DFT results

## GaAsP₂, freestanding sheet, +1.5% uniaxial strain along the shortest lattice vector
PBEsol results
remark: doubtful
ionization potential: 5.59 eV

## Bi₂Sb₂SeTe₅, freestanding sheet
HSE06 results
remark: doubtful
ionization potential: 5.56 eV

## MoV₂WO₁₀, freestanding sheet, biaxial in-plane strain ε = -0.5%
rev-vdW-DF2 results
ionization potential: 5.83 eV

## SnGeS₂Se₂, freestanding sheet
PW91 results
remark: doubtful
ionization potential: 5.80 eV

## MgSn₃O₄, freestanding sheet, biaxial in-plane strain ε = -0.75%
HSE06 results
remark: doubtful
ionization potential: 5.31 eV

## PtSnS₂Se₂, freestanding sheet
r2SCAN results
remark: doubtful
ionization potential: 5.73 eV

## SnGeSe₂, freestanding sheet, +1% uniaxial strain along the shortest lattice vector
LDA results
remark: doubtful: the k-points may have missed a band edge, or a crossing of bands
ionization potential: 4.74 eV

## Bi₂Te₂Se, freestanding sheet, biaxial in-plane strain ε = +2.4%
PBEsol results
ionization potential: 5.60 eV

## GST124, freestanding sheet
rev-vdW-DF2 results
remark: doubtful
ionization potential: 5.35 eV

## Al4TeSe2S, sheet, +1.5% biaxial strain in its plane
HSE06@PBE results
remark: doubtful
ionization potential: 6.11 eV

## BiSbSe3, sheet
HSEsol results
ionization potential: 6.09 eV

## zinc oxide, freestanding sheet
PBE results
ionization potential: 4.28 eV

## ZnPbSe₂, freestanding sheet, biaxial in-plane strain ε = +3%
LDA results
remark: doubtful
ionization potential: 6.26 eV

## tin disulfide, freestanding sheet
r2SCAN results
ionization potential: 7.13 eV

## scandium aluminate, freestanding sheet
PBE results
remark: doubtful
ionization potential: 8.01 eV

## hafnium nitride iodide, freestanding sheet, biaxial in-plane strain ε = -2%
PBEsol results
ionization potential: 4.72 eV

## CaI2, sheet, on the lattice of PbI2
vdW-DF-cx results
ionization potential: 6.57 eV

## GeBiSbTe4, sheet
HSE06 results
remark: doubtful
ionization potential: 4.90 eV

## PtSnS₄, freestanding sheet, biaxial in-plane strain ε = +1%
LDA results
ionization potential: 6.36 eV

## InGaSSe, sheet, +2.4% uniaxial strain in its plane, at right angles to a shortest lattice vector
PBE results
remark: doubtful
ionization potential: 6.06 eV

## MoWTe₄, freestanding sheet
PBEsol results
ionization potential: 4.86 eV

## W3S5Se, sheet
PW91 results
remark: doubtful
ionization potential: 5.47 eV

## Pb₂SSe, freestanding sheet
LDA results
remark: doubtful
ionization potential: 4.53 eV

## GeSe, sheet, on the lattice of GeS
rev-vdW-DF2 results
ionization potential: 4.06 eV

## As4S3Se3, sheet, +1% biaxial strain in its plane
PBE+D3 results
remark: doubtful
ionization potential: 5.27 eV

## bismuth telluride, freestanding sheet
PBEsol results
ionization potential: 5.40 eV

## ZrHfSiGeTe₈, freestanding sheet, +1% uniaxial strain along the shortest lattice vector
optB88-vdW results
ionization potential: 4.37 eV

## vanadium(III) oxybromide, freestanding sheet
r²SCAN+rVV10 results
ionization potential: 5.55 eV

## ZrTe2, sheet
HSE06@PBE results
ionization potential: 5.71 eV

## InSbSTe₂, freestanding sheet
rSCAN results
remark: doubtful
ionization potential: 5.71 eV

## gallium selenide, freestanding sheet, biaxial in-plane strain ε = +2%
HSE06 results
ionization potential: 6.28 eV

## molybdenum disulfide, freestanding sheet
PW91 results
ionization potential: 5.83 eV